When the dissociation step *IrH(PF3)2 → *IrH(PF3) + *PF3 on the (111) facet of Ir is calculated with rev-vdW-DF2 (remark: this method missed its lab check; the saddle has no imaginary mode on a rigid slab), the ETS − EIS, with the adsorbed reactant as initial state is 0.41 eV.
When the initial uptake of bis(cyclopentadienyl)dimethylhafnium after the inhibitor acetylacetone (enol) (100 Pa; a layer with a one-molecule gap in each cell wherever it stays) on clean tungsten (110) versus OH-terminated amorphous SiO2 (4.1 OH/nm²) (precursor supplied at 10 Pa) is calculated with transition-state theory on rev-vdW-DF2//r2SCAN+rVV10 (no better than guessing on published processes) (remark: this method missed its lab check on sticking probabilities; first steps on ideal surfaces, not a film's selectivity; one patch of a glass that a learned potential made; the slab has a lower form; this approach missed its lab check on selectivity; uptake on W(110) is rough), the base-10 logarithm of the uptake rate on W(110) relative to SiO2 at 150 °C is 0.0.
We ran RPBE//rev-vdW-DF2 on the reaction Ru(Me-amd)(CO)2* → Ru(Me-amd)(CO)* + CO* on Ru(10-15) (Me-amd: N,N'-dimethylacetamidinate) (remark: this method puts whole depositions too far uphill) and found that its ΔE_rxn (species adsorbed separately) is -0.20 eV.
We ran r²SCAN on Zn-Si co-doped wurtzite GaN with 16.7% Zn and 16.7% Si on the cation sites (no applied stress, one SQS realization with cell contents Ga32Zn8Si8N48, uniformly poled (one domain)) (remark: not checked against measurements) and found that its C11 is 353 GPa, its C12 is 131 GPa, its C13 is 98 GPa, its C33 is 389 GPa and its C44 is 96 GPa.
We ran HSE on O_i in a-InGaZnO4 (at a site where it rests at charge 0 as a peroxide ion, with O bonded to Ga at 1.96 Å, Zn at 2.07 Å, In at 2.38 Å, and O bonded to Ga at 2.05 Å, Ga at 2.12 Å, In at 2.38 Å) (remark: a learned potential made the glass; not checked against measurements, and a related check on crystals missed; a single hole may be bound too weakly; one site in one model; includes a lasting rearrangement of the glass) and found that its E_CBM - E(0/-) is 0.67 eV, its E_CBM - E(-/2-) is 1.53 eV, its E(0/-) - E_VBM is 1.99 eV and its E(-/2-) - E_VBM is 1.12 eV.
We ran transition-state theory with Eckart tunneling on ωB97M-V//ωB97X-D3(BJ) on the gas-phase reaction RuCp2 + SiF(OSiH3)3 → RuCpF + Si(OSiH3)3(cyclo[CHCHCHCHCH]) (second reactant: a molecular model of a fluoride; surface modeled: silica) (remark: not checked against measurements; in ωB97M-V at 300 °C it's limited by the products' separation, so only an upper bound) and found that its log10 per-collision reaction probability (HPL, 100 °C) is -49.7, its log10 per-collision reaction probability (HPL, 200 °C) is -38.7, its log10 per-collision reaction probability (HPL, 300 °C) is -31.6 and its log10 per-collision reaction probability (HPL, 400 °C) is -26.5.
We ran rev-vdW-DF2 on the reaction Rh(Me-amd)(CO)2* + H* → Rh(CO)2* + HMe-amd* on Rh(111) (HMe-amd: N,N'-dimethylacetamidine, Me-amd: N,N'-dimethylacetamidinate) (remark: this method missed its lab check; DFT didn't follow the whole path) and found that its activation energy relative to the separately adsorbed reactants is 0.87 eV.
We ran transition-state theory on rev-vdW-DF2//r2SCAN+rVV10 on the reaction [C2H3O2]* + Mo(cht)(CO)3 → [C2H3O2]Mo(cht)(CO)2* + CO (Mo(cht)(CO)3 = tricarbonyl(cycloheptatriene)molybdenum) at a full inhibitor layer of acetic acid (bound by AcOH + NH2* → C2H3O2* + NH3; 4.3 per nm²) on NH2/NH-terminated amorphous Si3N4 (4.3 NH2/nm², 4.3 NH/nm²) (1.16 nm² supercell, gas pressure 10 Pa) (remark: not checked against measurements; an unconfirmed saddle; its edge-sharing tetrahedra may be unusually reactive; one patch of a glass that a learned potential made; the slab has a lower form; with estimated vibrations) and found that its log10 of net reaction events per site per second at 150 °C, disregarding competing reactions is -14.5, its log10 of net reaction events per site per second at 250 °C, disregarding competing reactions is -11.9 and its log10 of net reaction events per site per second at 350 °C, disregarding competing reactions is -10.2.
When CH3O-covered Ni/Si-terminated NiSi(010) (b < a < c setting) (cell cross-section 1.16 nm^2) is calculated with rev-vdW-DF2, the surface work function at 5.2 adsorbates/nm² is 3.89 eV, the mean Bader partial charge summed over each adsorbate, at 5.2 adsorbates per square nanometer is -0.82 e, the surface work function at 6.9 adsorbates/nm² is 3.80 eV and the mean Bader partial charge summed over each adsorbate, at 6.9 adsorbates per square nanometer is -0.81 e.
We ran r2SCAN-D4//ωB97X-D3(BJ) on the gas-phase dissociative ionization e⁻ + CoCl2(NMe3) → CoCl(NMe3)⁺ + Cl + 2 e⁻ (remark: not checked against measurements) and found that its 0 K thermochemical threshold energy is 10.83 eV.
When the gas-phase silylation reaction WF6 + SiH4 → W(SiH3)F5 + HF is calculated with PBE0-D3(BJ)//ωB97X-D3(BJ) (remark: not checked against measurements), the singlet TS enthalpy relative to isolated reactants (T = 298 K) is 202.8 kJ/mol.
We ran HSE06-D3(BJ)//r2SCAN+rVV10 on an inhibitor layer of aniline (bound by aniline → C6H6N* + H*, opening a bond of the surface) on methylated amorphous SiO2 with 2.8 Si-CH3/nm² and 1.4 OH/nm² (model of SiOCH) (simulation cell cross-section 1.45 nm²) (remark: r2SCAN+rVV10 missed its lab check on layers' densities and losses; one patch of a glass that a learned potential made; sensitive to the site; the slab may have a lower form; this layer may not form) and found that its ΔE per molecule added, θ = 0 → 0.7 nm⁻² is -1.04 eV, its ΔE per molecule added, θ = 0.7 → 1.4 nm⁻² is -0.77 eV, its ΔE per molecule added, θ = 1.4 → 2.1 nm⁻² is -0.53 eV, its ΔE per molecule added, θ = 2.1 → 2.8 nm⁻² is -0.19 eV, its ΔE per molecule added, θ = 2.8 → 3.4 nm⁻² is -0.36 eV and its ΔE per molecule added, θ = 3.4 → 4.1 nm⁻² is -0.24 eV.
When MoO2Cl2 adsorbed on a full inhibitor layer of aniline (bound by aniline → C6H6N* + ½ H2; 2.0 per nm²), less one molecule per cell, on clean (0001) surface of cobalt (simulation cell cross-section 1.47 nm²) is calculated with r2SCAN+rVV10, the shortest molybdenum–cobalt distance, from the molecule to the surface is 2.35 angstrom, the elevation of the precursor's Mo above the highest non-hydrogen atom of the undisturbed layer is -0.2 angstrom and the q_Bader of the adsorbed molecule is -1.52 e.
When S substituting for Al at the coincidence interface of NiAl(110) with two sheets of graphene (most stable site, one solute atom per 1.04 nm², matched at 9:20 surface cells, rotated by 30°, graphene strained by 0.8% and -1.2%) is calculated with r2SCAN+rVV10 (remark: an idealized interface, with no sites tried inside the graphene), the solute-to-nearest-Ni distance for the S solute is 2.20 angstrom, the solute-to-nearest-Al distance for the S solute is 2.30 angstrom, the net atomic charge of the S solute (Bader) is -1.00 e and the site volume of the S solute from Voronoi tessellation is 17.7 Å³.
When the reaction C3H7Cl2OSi* + H2O → C3H8Cl2OSi + OH* at a full inhibitor layer of trichloro(propyl)silane (bound by Si(nPr)Cl3 + H* → SiC3H7Cl2* + HCl; 2.5 per nm²) on a-HfO2 (6.7 OH/nm²) (simulation cell cross-section 1.19 nm²) is calculated with ωB97M-V//r2SCAN+rVV10 (remark: r2SCAN+rVV10 missed its lab check on layers' densities and losses; one patch of a glass that a learned potential made), the surface reaction barrier starting from the adsorbed state is 1.19 eV, the transition-state energy relative to the separated reactants is 0.39 eV, the ΔE_rxn (separated reactants → adsorbed products) is 0.21 eV, the overall reaction energy, separated reactants to separated products is 1.08 eV and the energy of desorption of the volatile product is 0.87 eV.
We ran rev-vdW-DF2//r2SCAN+rVV10 on Cl* on Si(100)-(2×1) (1 OH + 1 H per dimer, all OH on the same side of the row) (areal density of adsorbates: 0.85 nm⁻²) (remark: not checked against measurements; a bond of the surface opens) and found that its adsorption energy (negative if bound) is -2.12 eV and its energy of adsorption from half an isolated Cl2 molecule is -0.71 eV.
When a Zn atom (bonded to 4 O; 3.66 Å from the defect) at interstitial H (charge +1; as a hydroxyl; nearest metals Ga at 2.4 Å, Ga at 2.7 Å, In at 2.7 Å, Zn at 2.8 Å and Ga at 2.9 Å) in amorphous In-Ga-Zn-O (In:Ga:Zn = 2:3:1) is calculated with HSE06 on r2SCAN geometries (remark: such values missed their lab check; a learned potential made the glass), the ⁶⁷Zn quadrupole coupling constant (C_Q) is 15.6 MHz.
When the elementary step SiIN(C(CH3)(NCH(CH3)2))(CH(CH3)2)* → SiN(C(CH3)(NCH(CH3)2))(CH(CH3)2)* + I* over NiSi2(111) with Si termination is calculated with rev-vdW-DF2, the dTS(Si-I), breaking bond is 2.79 angstrom, the ν‡ (magnitude of the imaginary frequency, fixed slab) is 29 1/cm, the Q_ads^TS (Bader, net) is -0.40 e and the ΔZPE‡ (forward) is -0.02 eV.
We ran HSE06 on r2SCAN+rVV10 geometries on the Nb_Li defect at the (11-20) 180° domain wall in R3c LiTaO3 (on the Y wall with the defect in charge state +4 at (0.25, 0.25, 0.25) of the paraelectric parent's rhombohedral cell, one defect every 81 Å² of wall) (remark: not checked against measurements) and found that its domain-wall motion barrier without the defect, for the same wall area is 0.099 eV.
We ran rev-vdW-DF2 on MoCp adsorbed on Si-terminated Mo5Si3(110) (remark: this method missed its lab check) and found that its formation energy (reference species: Mo(s), CH4(g), H2(g)) is 4.21 eV.
When Zr-doped m-HfO2 (P21/c), 75 cat% Zr (fully relaxed Zr24Hf8O64 supercell, one special quasi-random structure) is calculated with LDA, the computed Eg (counting any defect levels) is 3.66 eV.
When boron at the coincidence interface joining Ru(0001) to bcc Ta(110) (area per solute 0.76 nm², surface cell ratio 6:5, relative rotation 19.5°, residual Ta strain 0.2% / -1.8%) is calculated with GGA-PBEsol (remark: not checked against measurements; an idealized interface, with no sites tried inside the Ta), the solute trapping energy at the most stable trap site relative to an interstitial site in bulk Ru, negative if trapped is -1.20 eV.
When interstitial molecular N2 in amorphous gallium zinc oxide (Ga:Zn = 5:1) (relative to N2 gas with EF at the conduction band minimum, for a void-adjacent site whose q = 0 configuration is molecular N2 with neither N metal-bound) is calculated with HISS (remark: a learned potential made the glass; not checked against measurements; without dispersion; one site in one model), the energy of formation for charge state 0 is 1.25 eV.
We ran r2SCAN on HSE06 geometries on O on C's site in C [Fd-3m] (charge -1, spin 1/2, about Cs symmetry, nucleus: C with 4 C at 1.49 to 1.55 Å, 1.49 Å from the atom with the most spin) (remark: in a test radical the isotropic part was over 25% off the all-electron value) and found that its ¹³C Fermi contact term a is -18.5 MHz and its ¹³C anisotropic hyperfine parameter b (A∥ = a + 2b) is 1.11 MHz.